amorphous InGaZnO4, O atom (bonded to 1 In and 2 Ga at 1.83 to 2.15 Å), defect-free, quenched sample 6 | HSE06 on r2SCAN geometries (remark: such values missed their lab check; a learned potential made the glass) | ¹⁷O C_Q: 5.70 MHz
amorphous mixed oxide of indium, gallium and zinc in the atomic proportions 2:1:1, O atom (bonded to 1 In, 1 Ga and 1 Zn; 3.12 Å from the defect) at an O vacancy (charge +2; the missing O was bonded to 1 In and 2 Ga; nearest metals In at 2.1 Å, Ga at 2.6 Å, Ga at 2.7 Å, Zn at 3.2 Å and In at 3.3 Å) | r2SCAN (remark: such values missed their lab check; a learned potential made the glass) | ¹⁷O C_Q: 5.85 MHz | electric-field-gradient (EFG) asymmetry η: 0.64
amorphous mixed oxide of indium, gallium and zinc in the atomic proportions 2:3:1, O atom (bonded to 1 In and 2 Ga at 1.83 to 2.19 Å), defect-free, quenched sample 1 | r2SCAN with semicore states (remark: such values missed their lab check; a learned potential made the glass) | ¹⁷O C_Q: 5.76 MHz
amorphous mixed oxide of indium, gallium and zinc in the atomic proportions 5:1:6, O atom (bonded to 1 In, 1 Ga and 1 Zn; 2.94 Å from the defect) at interstitial H (charge -1; as H on metal; nearest metals Zn at 1.6 Å, In at 2.0 Å, Zn at 3.0 Å, Ga at 3.1 Å and Zn at 3.2 Å) | r2SCAN (remark: such values missed their lab check; a learned potential made the glass; usually not the lowest form at this charge) | ¹⁷O C_Q: 4.82 MHz | electric-field-gradient (EFG) asymmetry η: 0.56
amorphous InGaO_x (In/Ga = 3/1), O atom (bonded to 4 In; 2.92 Å from the defect) at an O vacancy holding two H (charge 0; as two H on metals; the missing O was bonded to 1 In and 2 Ga; nearest metals Ga at 1.8 Å, In at 2.2 Å, Ga at 2.5 Å, Ga at 2.9 Å and Ga at 3.5 Å) | HSE06 on r2SCAN geometries (remark: such values missed their lab check; a learned potential made the glass; the sign means little, as η is near 1) | ¹⁷O C_Q: 2.88 MHz
amorphous InZnO_x (In/Zn = 1/2), O atom (bonded to 1 In and 3 Zn at 1.94 to 2.14 Å) (the lower in coupling of 2 such), defect-free, quenched sample 2 | HSE06 on r2SCAN geometries (remark: such values missed their lab check; a learned potential made the glass) | ¹⁷O C_Q: 2.98 MHz
amorphous InZnO_x (In/Zn = 1/3), O atom (bonded to 1 In and 3 Zn at 1.93 to 2.11 Å), defect-free, quenched sample 1 | LAK on r2SCAN geometries (remark: such values missed their lab check; a learned potential made the glass) | ¹⁷O C_Q: 4.32 MHz
amorphous Ga-Zn oxide (Ga:Zn = 2:1), O atom (bonded to 1 Ga and 2 Zn at 1.80 to 1.93 Å) (the 3rd highest in coupling of 3 such), defect-free, quenched sample 2 | r2SCAN with semicore states (remark: such values missed their lab check; a learned potential made the glass) | ¹⁷O C_Q: 5.11 MHz
amorphous mixed oxide of indium, gallium and zinc in the atomic proportions 1:3:2, O atom (bonded to 2 Ga and 1 Zn; 2.71 Å from the defect) at an O vacancy holding two H (charge +2; as one H on metal and a hydroxyl; the missing O was bonded to 2 Ga and 1 Zn; nearest metals Ga at 1.7 Å, Zn at 1.9 Å, Ga at 2.5 Å, Ga at 3.1 Å and In at 3.5 Å) | LAK on r2SCAN geometries (remark: such values missed their lab check; a learned potential made the glass) | ¹⁷O C_Q: 4.42 MHz
amorphous InGaO_x (In/Ga = 1/1), O atom (bonded to 4 In; 3.83 Å from the defect) at an O vacancy holding one H (charge -1; as H on metal; the missing O was bonded to 2 In and 1 Ga; nearest metals In at 1.8 Å, In at 2.1 Å, Ga at 2.1 Å, In at 3.7 Å and Ga at 3.7 Å) | HSE06 on r2SCAN geometries (remark: such values missed their lab check; a learned potential made the glass; metals trap two of the electrons, and in HSE06 such forms are almost never as stable as charge +1) | ¹⁷O C_Q: -2.92 MHz
amorphous mixed oxide of indium, gallium and zinc in the atomic proportions 2:1:2, O atom (bonded to 1 In, 1 Ga and 1 Zn; to 1 In, 1 Ga and 2 Zn without the defect; 2.83 Å from the defect) at an O vacancy holding one H (charge +1; as H on metal; the missing O was bonded to 1 In, 1 Ga and 1 Zn; nearest metals Ga at 1.6 Å, Zn at 2.0 Å, In at 2.4 Å, Zn at 3.5 Å and Zn at 3.7 Å) | HSE06 on r2SCAN geometries (remark: such values missed their lab check; a learned potential made the glass) | ¹⁷O C_Q: 4.41 MHz
amorphous mixed oxide of indium, gallium and zinc in the atomic proportions 2:2:1, O atom (bonded to 2 In and 1 Ga at 1.79 to 2.21 Å), defect-free, quenched sample 5 | r2SCAN with semicore states (remark: such values missed their lab check; a learned potential made the glass) | ¹⁷O C_Q: 4.04 MHz
amorphous In-Zn oxide (In:Zn = 1:1), O atom (bonded to 3 In and 1 Zn; 3.80 Å from the defect) at interstitial H (charge +1; as a hydroxyl; nearest metals In at 2.3 Å, Zn at 2.5 Å, In at 2.6 Å, In at 2.6 Å and In at 2.9 Å) | LAK on r2SCAN geometries (remark: such values missed their lab check; a learned potential made the glass) | ¹⁷O C_Q: 2.28 MHz
amorphous In-Ga-Zn oxide (In:Ga:Zn = 3:1:1), O atom (bonded to 3 In and 1 Zn; 2.48 Å from the defect) at interstitial H (charge -1; as H on metal; nearest metals In at 1.9 Å, In at 2.0 Å, In at 2.7 Å, Zn at 2.9 Å and In at 3.2 Å) | LAK on r2SCAN geometries (remark: such values missed their lab check; a learned potential made the glass; usually not the lowest form at this charge; includes a lasting rearrangement of the glass; the sign means little, as η is near 1) | ¹⁷O C_Q: -2.27 MHz
amorphous mixed oxide of indium, gallium and zinc in the atomic proportions 1:2:1, O atom (bonded to 1 In, 1 Ga and 2 Zn at 1.90 to 2.19 Å), defect-free, quenched sample 3 | r2SCAN (remark: such values missed their lab check; a learned potential made the glass) | ¹⁷O C_Q: -2.24 MHz | electric-field-gradient (EFG) asymmetry η: 0.76
amorphous mixed oxide of indium, gallium and zinc in the atomic proportions 1:1:2, O atom (bonded to 1 In, 1 Ga and 2 Zn; 3.93 Å from the defect) at interstitial H (charge +1; as a hydroxyl; nearest metals Zn at 2.5 Å, Zn at 2.6 Å, Zn at 2.6 Å, Zn at 2.9 Å and Zn at 3.0 Å) | LAK on r2SCAN geometries (remark: such values missed their lab check; a learned potential made the glass; includes a lasting rearrangement of the glass) | ¹⁷O C_Q: -2.43 MHz
amorphous mixed oxide of indium, gallium and zinc in the atomic proportions 3:2:1, O atom (bonded to 3 In; to 2 In and 1 Ga without the defect; 1.79 Å from the defect) at an O vacancy (charge +2; the missing O was bonded to 2 In and 1 Ga; nearest metals In at 2.0 Å, In at 2.4 Å, Ga at 2.6 Å, Ga at 3.0 Å and Ga at 3.4 Å) | HSE06 on r2SCAN geometries (remark: such values missed their lab check; a learned potential made the glass) | ¹⁷O C_Q: 3.81 MHz
amorphous In-Ga-Zn oxide (In:Ga:Zn = 4:2:3), O atom (neighbours Ga at 1.88 Å (which has 4 O), In at 2.05 Å (5 O), In at 2.06 Å (5 O); 2.43 Å from the defect) at an O vacancy (charge 0; the missing O was bonded to 3 In and 1 Zn; nearest metals Zn at 1.8 Å, In at 2.1 Å, In at 2.6 Å, In at 2.7 Å and Ga at 3.1 Å) | HSE06 on r2SCAN geometries (remark: such values missed their lab check; a learned potential made the glass) | ¹⁷O C_Q: 5.31 MHz | electric-field-gradient (EFG) asymmetry η: 0.18
amorphous GaZnO_x (Ga/Zn = 1/2), O atom (bonded to 4 Zn; 3.80 Å from the defect) at interstitial H (charge -1; as a hydroxyl; nearest metals Zn at 2.4 Å, Ga at 2.5 Å, Zn at 2.5 Å, Zn at 2.5 Å and Ga at 3.0 Å) | HSE06 on r2SCAN geometries (remark: such values missed their lab check; a learned potential made the glass; metals trap two of the electrons, and in HSE06 such forms are almost never as stable as charge +1) | ¹⁷O C_Q: 1.92 MHz
amorphous GaZnO_x (Ga/Zn = 5/1), O atom (bonded to 2 Ga and 1 Zn; 3.54 Å from the defect) at interstitial H (charge -1; as H on metal; nearest metals Ga at 1.7 Å, Ga at 2.0 Å, Ga at 2.5 Å, Zn at 2.9 Å and Ga at 3.1 Å) | HSE06 on r2SCAN geometries (remark: such values missed their lab check; a learned potential made the glass; usually not the lowest form at this charge) | ¹⁷O C_Q: 5.53 MHz
amorphous mixed oxide of indium, gallium and zinc in the atomic proportions 1:4:1, O atom (bonded to 2 Ga and 1 Zn; 3.23 Å from the defect) at an O vacancy holding one H (charge +1; as H on metal; the missing O was bonded to 1 In and 2 Ga; nearest metals Ga at 1.7 Å, Ga at 1.9 Å, In at 2.2 Å, Ga at 3.4 Å and In at 3.4 Å) | LAK on r2SCAN geometries (remark: such values missed their lab check; a learned potential made the glass) | ¹⁷O C_Q: 5.24 MHz
amorphous Ga₂O₃ (a-Ga₂O₃), O atom (bonded to 3 Ga; 2.56 Å from the defect) at an O vacancy holding two H (charge +2; as one H on metal and a hydroxyl; the missing O was bonded to 3 Ga; nearest metals Ga at 1.8 Å, Ga at 1.9 Å, Ga at 2.4 Å, Ga at 3.1 Å and Ga at 3.5 Å) | r2SCAN (remark: such values missed their lab check; a learned potential made the glass) | ¹⁷O C_Q: 6.77 MHz | electric-field-gradient (EFG) asymmetry η: 0.37
amorphous In-Ga-Zn oxide (In:Ga:Zn = 4:1:1), O atom (bonded to 4 In at 2.15 to 2.39 Å), defect-free, quenched sample 4 | HSE06 on r2SCAN geometries (remark: such values missed their lab check; a learned potential made the glass) | ¹⁷O C_Q: 2.92 MHz
amorphous In-Ga-Zn oxide (In:Ga:Zn = 5:1:3), O atom (bonded to 2 In and 2 Zn; 3.31 Å from the defect) at an O vacancy holding one H (charge +1; as H on metal; the missing O was bonded to 1 Ga and 2 Zn; nearest metals Ga at 1.9 Å, Zn at 2.0 Å, Zn at 2.3 Å, In at 3.0 Å and Ga at 3.4 Å) | r2SCAN (remark: such values missed their lab check; a learned potential made the glass) | ¹⁷O C_Q: 1.65 MHz | electric-field-gradient (EFG) asymmetry η: 0.74